| compound | space group | theory | result |
|---|---|---|---|
| cesium bismuth antimonide Cs2BiSb2 | Fmmm, orthorhombic | r2SCAN+rVV10 | calculated lowest direct bandgap 0.33 eV; calculated E_gap with SO coupling 0.29 eV |
| europium niobium vanadium oxide Eu2NbVO6 | P2_1/c, monoclinic | r2SCAN+U | calculated lowest direct bandgap 0.11 eV |
| cesium potassium gallium chloride Cs2KGaCl6 | Fm-3m, cubic | HSE06 | calculated lowest direct bandgap 4.95 eV; calculated E_gap with SO coupling 4.93 eV |
| potassium sodium magnesium chloride K3NaMg2Cl8 | P-3m1, trigonal | r2SCAN+rVV10 | calculated lowest direct bandgap 5.57 eV |
| Cs2NpBr2Cl4 | I4/mmm, tetragonal | r2SCAN+rVV10 | calculated lowest direct bandgap 1.72 eV; calculated E_gap with SO coupling 1.61 eV |
| C16H18N2Zn | P-1 | HSE06 | calculated lowest direct bandgap 2.64 eV; calculated E_gap with SO coupling 2.59 eV |
| Cs2Pt(CN)4Cl2 | C2/c | HSE06 | calculated lowest direct bandgap 4.20 eV; calculated E_gap with SO coupling 4.12 eV; calculated SOC-corrected minimum direct gap 4.17 eV |
| LiUBr6 | C2 | r2SCAN+rVV10 | calculated lowest direct bandgap 1.59 eV; calculated E_gap with SO coupling 1.34 eV |
| SrBiCuTe3 | P21/m | r2SCAN+rVV10 | calculated lowest direct bandgap 0.82 eV; calculated E_gap with SO coupling 0.11 eV |
| CsLiYBr5 | C2/c | HSE06 | calculated lowest direct bandgap 5.22 eV; calculated E_gap with SO coupling 5.06 eV; calculated SOC-corrected minimum direct gap 5.06 eV |
| BaSiH6 | R-3m, rhombohedral | r²SCAN | calculated lowest direct bandgap 3.53 eV |
| MnSnGe2Br8 | P-1 | HSE06 | calculated lowest direct bandgap 2.96 eV; calculated E_gap with SO coupling 2.69 eV |